DFT results

Task: estimate the DFT-HSE06 result for orthorhombic HgSr2AsSb (Cmc21, orthorhombic).
Answer: longest Hg–neighbour distance in the first coordination sphere 3.006 Å

Task: estimate the DFT-HSE06 result for orthorhombic MgHg3S4 (Amm2, orthorhombic).
Answer: longest Hg–neighbour distance in the first coordination sphere 2.572 Å

Task: estimate the DFT-r2SCAN result for orthorhombic HgAg2GeSe4 (Pmn21, orthorhombic).
Answer: longest Hg–neighbour distance in the first coordination sphere 2.726 Å

Q: What does DFT-PBEsol give for monoclinic HgMnF2 (C2/m, monoclinic) ((001)-plane biaxial strain: +3%)?
A: The longest Hg–neighbour distance in the first coordination sphere is 3.499 Å and the lattice strain perpendicular to the (001) planes is -4.628 %.

Q: What does HSE06+D3 give for monoclinic HgN3 (mercury(I) azide) (P21/c, monoclinic) (at 1 GPa)?
A: The longest Hg–neighbour distance in the first coordination sphere is 2.172 Å and the volumetric strain is -4.779 %.

Task: estimate the DFT-r2SCAN result for AgCuHgGeSe4 (Ama2) (+1.2% uniaxial strain along [100]).
Answer: longest Hg–neighbour distance in the first coordination sphere 2.722 Å and mean transverse strain ε_trans -0.561 %

Q: What does DFT-r2SCAN give for orthorhombic ZnHg4Se4Te (Imm2, orthorhombic) ((001)-plane biaxial strain: +1%)?
A: The longest Hg–neighbour distance in the first coordination sphere is 2.813 Å and the lattice strain perpendicular to the (001) planes is -1.443 %.

Q: What does DFT-r2SCAN give for monoclinic PbTl2HgBr4 (C2/m, monoclinic) ((100)-plane biaxial strain: -1%)?
A: The longest Hg–neighbour distance in the first coordination sphere is 3.833 Å and the lattice strain perpendicular to the (100) planes is 1.613 %.

Q: What does DFT-HSE06 give for monoclinic HgAgKS2 (C2/m, monoclinic) ((010)-plane biaxial strain: +3%)?
A: The longest Hg–neighbour distance in the first coordination sphere is 2.554 Å and the lattice strain perpendicular to the (010) planes is -1.354 %.